According to DFT-HSE06, an O atom in an interstitial position near the boundary between monoclinic ZrO2(001) and amorphous SiO2 (4.1 Å from interface 1 in a-SiO2, bonded to 2 Si for q = 0 and to 2 Si for q = -2) (remark: one site in one model; the defect moves or rebonds away from this site; this method missed its lab check) has a Fermi contact coupling of 17O at the atom carrying the most spin, charge state -1 of -43.4 MHz. At the transition-state theory with Eckart tunneling on PW6B95-D3(BJ)//ωB97X-D3(BJ) level, the homogeneous gas-phase protolytic reaction between Sn(CH3)3(OH) and H2O producing Sn(CH3)2(OH)2 and CH4 (remark: the same calculation in ωB97M-V missed its lab check on rates) shows a log10 k at 100 °C (high-pressure limit, k in cm³ molecule⁻¹ s⁻¹) of -31.8, a log10 k at 200 °C (high-pressure limit, k in cm³ molecule⁻¹ s⁻¹) of -28.1, a log10 k at 300 °C (high-pressure limit, k in cm³ molecule⁻¹ s⁻¹) of -25.6 and a log10 k at 400 °C (high-pressure limit, k in cm³ molecule⁻¹ s⁻¹) of -23.8. At the r2SCAN+rVV10 level, SiMe3(NMe2) adsorbed on hydroxylated monoclinic ZrO2(-111), with 2.3 terminal OH, 2.3 bridging OH and 2.3 H2O per nm² (coverage 0.75 per nm², intact) shows a net charge of the adsorbed species by Bader partitioning of 0.07 e and a VL shift upon adsorption of -0.62 eV. According to r2SCAN ΔSCF on HSE06 geometries, a Ga atom (bonded to 4 O at 1.85 to 1.92 Å; 2.8 Å from the defect's centre; 1.2 Å into the amorphous In3GaZn2O8 from the interface) at an O vacancy with added H (charge +1; 0.8 Å into the amorphous In3GaZn2O8 from the interface) in a stack of amorphous In3GaZn2O8 with an amorphous Al2O3 overlayer (remark: atoms' shifts narrowly missed their lab check; one small model of the interface) has a Ga 2p binding energy shift relative to the average inside the defect-free amorphous In3GaZn2O8 of 0.80 eV. According to LAK on r2SCAN+rVV10 geometries, N-substituted 2H-MoS2 (P63/mmc, 2.08% of S replaced, N_N = 7.7×10²⁰ cm⁻³) (layered bulk, neutral dopants in a periodic supercell, undoped r2SCAN+rVV10 lattice parameters, without SOC) (remark: the same calculation in HSE06 missed its lab check) has a calculated Eg(charged) − Eg(neutral) for the undoped host with as many holes in jellium of 0.004 eV, a hole optical effective mass (undoped host, same hole concentration, jellium background) of 0.855 m_0 and an unscreened plasmon energy of the undoped host at matched hole density in a homogeneous neutralizing background of 1.11 eV. At the PBE0-D3(BJ)//ωB97X-D3(BJ) level, the gas-phase dissociation IrCp(CO)(thf) → Ir(CO)(thf) + Cp (thf: tetrahydrofuran) (remark: not checked against measurements) shows a 0 K bond dissociation energy of 2.85 eV. At the PBEsol on r2SCAN+rVV10 geometries level, the short-circuited Mo(110)/Pca2_1-Hf0.5Zr0.5O2(001)/Mo(110) heterostructure (8 cation planes thick, ordered alloy, bcc Mo strained to fit the film, abrupt single-domain model, polarization counted from cubic fluorite, with Zn in place of all the outermost cations and 1 O removed for each outermost cation at its top interface, polarized away from the top interface) (remark: not checked against measurements) shows a change in conduction band offset at the top electrode relative to the stoichiometric interface of 0.78 eV. According to DFT-r2SCAN, the H-Sr pair (H_i–Sr_La) in rhombohedral perovskite lanthanum aluminate (charge 0, C1 symmetry, local vibrational mode: the highest of 3, mainly a stretch of O-H) (remark: rough, as the stretch pulls hard on its neighbours) has a harmonic wavenumber ν̃ of 3270 1/cm, a harmonic wavenumber with deuterium substituted for the hydrogen atom of the defect of 2384 1/cm and a harmonic vibrational frequency with ¹⁸O substituted for ¹⁶O at an O site 0.98 Å from the defect H atom of 3259 1/cm. At the DFT-HSE06 level, a Ru interstitial (Ru_i) in 4H-silicon carbide (4H polytype, charge +1, spin 1/2, about Cs symmetry, nucleus: Si with 4 C at 1.88 Å, 3.76 Å from the atom with the most spin) shows a Voronoi atomic spin population ρ of 0.022 electrons, a s-orbital spin population in the atom's PAW sphere of 0.003 electrons, a l = 1 component of the spin population in the atom's PAW sphere of 0.003 electrons and a Nd↑ − Nd↓ in the atom's PAW sphere of 0.005 electrons. At the HSE06 ΔSCF on r2SCAN+rVV10 geometries level, a surface Hf atom (bonded to 6 O, and to Cl of the adsorbate; 1.3 Å below the adsorbate-free surface's top heavy atom; one of 4 alike) beside reacted SiMeCl3 (split into CH3Cl2Si (on Hf and O) and Cl (on Hf)) on clean (-111)-oriented monoclinic HfO2 surface (at a coverage of 0.76/nm²) (remark: its lab check passed, but had no case like this; its calibration, in a metal, may not carry over; other products may be lower; less sure for a transition metal in a compound) shows a Hf 4f7/2 BE (vs. E_vac of the adsorbate-free surface, one-point calibration to experiment) of 21.69 eV. According to DFT-r2SCAN, an O atom (bonded to 1 Ga and 3 Zn; 3.64 Å from the defect) at an O vacancy holding two H (charge +2; as one H on metal and a hydroxyl; the missing O was bonded to 2 Ga and 1 Zn; nearest metals Ga at 1.7 Å, Zn at 2.0 Å, Ga at 2.9 Å, Zn at 3.0 Å and Ga at 3.3 Å) in amorphous Ga-Zn-O with Ga:Zn = 1:5 (remark: such values missed their lab check; a learned potential made the glass) has a C_Q(¹⁷O) of -2.91 MHz and an EFG asymmetry parameter η of 0.65. At the DFT-r2SCAN level, the 12 non-hydroxyl O atoms (those within 4 Å of the defect) at interstitial H (charge +1; as a hydroxyl; nearest metals Zn at 2.3 Å, Zn at 2.5 Å, Zn at 2.8 Å, Ga at 3.1 Å and Zn at 3.1 Å) in amorphous mixed oxide of indium, gallium and zinc in the atomic proportions 3:1:2 (remark: not checked against measurements; a learned potential made the glass; without the cell's charged background, about 0.2 eV higher per unit of positive charge) shows an average initial-state O 1s BE shift vs. the same atoms in the defect-free cell of -0.04 eV. At the ωB97M-V//ωB97X-D3(BJ) level, the gas-phase dissociation CrO2(OEt)2⁻ → CrO(OEt)2 + O⁻ (remark: not checked against measurements; the double hybrid and the other functionals disagree) shows an E_diss at 0 K of 5.40 eV. At the r2SCAN ΔSCF on r2SCAN+rVV10 geometries level, a surface Mo atom (bonded to H and 10 Mo, and to C of the adsorbate; level with the adsorbate-free surface's top heavy atom; one of 2 alike) beside intact adsorbed (2,4-dimethylpentadienyl)(ethylcyclopentadienyl)ruthenium on clean (110) surface of molybdenum (at a coverage of 0.89/nm²) (remark: its lab check passed, but had no case like this; partly dissociated, with a bond stretched by over 18%) shows an EB(Mo 3d5/2) (EF = 0, calibrated to one experimental line) of 227.78 eV, a molybdenum 3d5/2 core-electron binding energy shift (ΔCEBE) from the same level in the substrate of -0.12 eV, a ΔBE_initial(Mo 3d5/2) vs. substrate peak of 0.00 eV and a final-state relaxation term in BE(Mo 3d5/2) − BE(substrate Mo 3d5/2) of -0.12 eV. At the r2SCAN ΔSCF level, a Ga atom (with a share of the trapped electrons; neighbours O at 1.83, 1.86 and 1.94 Å; nearest metal Ga at 2.39 Å; 1.69 Å from the defect) at an O vacancy (charge 0; the missing O was bonded to 2 Ga and 1 Zn; nearest metals Ga at 1.7 Å, Ga at 1.7 Å, Zn at 2.8 Å, Ga at 3.2 Å and Ga at 3.3 Å) in amorphous mixed oxide of indium, gallium and zinc in the atomic proportions 1:3:2 (remark: not checked against measurements; a learned potential made the glass) shows a Ga 2p core-level binding energy shift relative to the Ga average in the defect-free film of -0.30 eV. According to DFT-r2SCAN, Pt on Al's site in Ga3AlP4 (space group P-43m) (an ordered alloy) (remark: this charge state isn't settled) has a Pt–P nearest-neighbour bond length for charge +1 of 2.30 Å, a displacement of Pt from the lattice site in charge state +1 of 0.19 Å, a Pt–P nearest-neighbour bond length for charge 0 of 2.31 Å, a displacement of Pt from the lattice site in charge state 0 of 0.17 Å, a Pt–P nearest-neighbour bond length for charge -1 of 2.32 Å and a displacement of Pt from the lattice site in charge state -1 of 0.01 Å. According to rev-vdW-DF2, an ordered monolayer of the thiol C4H10S (R-SH → RS* + ½ H2, R = butyl) on (0001) face of bare titanium (molecular coverage 5.39 nm⁻², 2 per periodic cell) (remark: r2SCAN+rVV10's magnetism here may be an artefact; without spin, though the layer may be magnetic) has a total number of gauche linkages in the tails of 0 per cell, an average number of bonds between adsorbate and surface, Nb of 4 per molecule and a bond length ⟨r(S_mol–Ti_surf)⟩ of 2.54 Å. According to r2SCAN+rVV10//rev-vdW-DF2, the reaction Ir(CH2CHCH2)(CO)3* → Ir(CH2CHCH)(CO)3* + H* on Ir(111) (remark: the same calculation in rev-vdW-DF2 missed its lab check; the barrier may be far too high, as the path may not begin at the reactant's lowest pose; it probably has a faster way to split) has a transition-state energy referenced to the vapour-phase reactant of -3.98 eV. According to DFT-HSE06, interstitial H near the interface of SiO2 on 4H-SiC(11-20) (0.1 Å into the amorphous SiO2 from interface 1, bonded to 1 C at charge +1, bonded to 2 Si at charge -1) (remark: one site in one model; its depth differs with its charge) has a spin-only total magnetic moment of the supercell, charge state -1 of 0.00 μB, a distance from the H atom to its nearest bonded neighbor, Si, in the -1 charge state of 1.677 Å and an IAO-based partial atomic charge on H at total charge -1 of -0.29 e. At the RPBE//r2SCAN+rVV10 level, the etch step (*Ge)(*GeH)2GeH + H(g) → Ge-H-Ge, with the radical bridging the two atoms whose bond has parted (H• breaking the Ge-Ge chain bond) on H-terminated Ge(110) (one H per surface Ge atom) (A_cell = 1.36 nm²) (remark: not checked against measurements) shows a reaction energy from separated reactants to product of -0.36 eV. According to PBEsol at r2SCAN's lattice, a substitutional O impurity at the N site (O_N) in w-aluminum nitride (charge -1, Cs symmetry, atom: the defect's O, with 3 Al as neighbours) has a highest local vibrational mode (LVM) frequency with only this atom allowed to move of 676 1/cm. At the DFT-HSE06 level, oxygen vacancy near the GeO2/Ge(001) interface (a-GeO2 side, 0.4 Å from interface 1, site with 2 Ge nearest neighbors) (remark: one site in one model; one charge is only metastable; not converged with the cell's size; this method missed its lab check) shows a vertical CTL (+2 → +1) referenced to the Ge VBM of 0.35 eV, a lattice relaxation energy following the vertical +2 → +1 transition of 0.52 eV and a configuration coordinate displacement ΔQ for the +2/+1 transition of 5.6 amu^½ Å. At the BEEF-vdW on rev-vdW-DF2 geometries level, an ordered monolayer of the thiol C11H25NS (R-SH → RS* + ½ H2, R = 11-aminoundecyl) on (100) face of bare copper (molecular coverage 5.26 nm⁻², 2 per periodic cell) (remark: not checked against measurements) shows a WF of the uncoated surface of 4.74 eV. According to r2SCAN-D4//ωB97X-D3(BJ), the gas-phase dissociative ionization e⁻ + SeMe(NiPr2) → SeMe⁺ + NiPr2 + 2 e⁻ (remark: not checked against measurements) has a thermochemical threshold at 0 K of 10.54 eV.